Simulation summary

* NbC (niobium(IV) carbide) [#194]: GGA-PBEsol a-axis lattice constant 3.122 Å, c-axis lattice parameter 10.67 Å, mass density 7.734 g/cm^3, average nearest-neighbor distance ⟨d_NN⟩ 2.213 Å, minimum interatomic distance 2.183 Å; vs observed: NbC (cubic, Fm-3m): density 7.82 g/cm³ (298 K)
* ZrO₂ (zirconium oxide), (100) surface slab, about 9 Å thick, with Hf for the outermost Zr: HSE calculated lowest direct band-gap energy E_dir 4.680 eV
* Zr₂TiSnS₈, 2D form: vdW-DF-C09 valence band maximum below the vacuum level 6.23 eV
* MoAl12 [Im-3], (001) surface, 11.3 Å film: LDA density of states within about 0.2 eV of the Fermi energy 0.449 states/eV per atom
* CdSn₂Te₃ [#164], neutral cadmium self-interstitial, 24-atom cell: r²SCAN maximum host-atom displacement 1.280 Å
* NbW₂CrP₂ [#99], (110) face, 9.0 Å film: GGA-PBEsol (remark: doubtful) work function Φ 4.69 eV
* ordered AlAs₀.₅Sb₀.₅ [#115], neutral vacant aluminum site (next to 4 As), 32-atom cell: GGA-PBE average outward displacement of the defect's nearest neighbors -0.054 Å, maximum host-atom displacement 0.086 Å
* MgSn, (100) film, about 11 Å thick (on the ordered crystal's own axes): PBEsol+D3(BJ) work function Φ 3.83 eV
* NbSeSBr₂ [#2], 2D form, 1 layer: HSE06@PBE calculated lowest direct band-gap energy E_dir 2.351 eV
* LiMg3Ag4 [Im-3m]: SCAN density of states within about 0.4 eV of the Fermi energy 0.293 states/eV per atom
* germanium-I, (111) face, 16.3 Å film, hydrogen-capped: PBE+D3 valence band maximum below the vacuum level 4.35 eV
* BaB₆ (barium boride) [#221], cesium substituting for barium, 1 in 4: PBE+D3(BJ) (remark: doubtful) net magnetic moment of the simulation cell (spin only) 0.305 Bohr magnetons, largest atomic spin magnetic moment 0.006 Bohr magnetons
* orthorhombic palladium monogermanide, (100) face, 11.4 Å film: r²SCAN work function Φ 4.73 eV
* MoCo₂B₄ [#71], (001) face, 18.5 Å film: r²SCAN average nearest-neighbor distance ⟨d_NN⟩ 1.924 Å, slab thickness d between the centres of the outermost atoms 16.76 Å, minimum interatomic distance 1.783 Å
* In4AlAsP3Sb [P1]: GGA-PBEsol atomic volume 26.3 A^3/atom
* ordered Ge₂.₅Si₀.₅N₄ [#82], antimony substituting for germanium (site 1 of 2), 1 in 10: WC (remark: doubtful: it includes the strain energy of another functional's geometry) ΔE_sub 3.11 eV